crystal  functional  energy change on transforming this structure into a I4/mmm polymorph [eV/atom]
TiSi2-type RuAl2  rev-vdW-DF2  0.033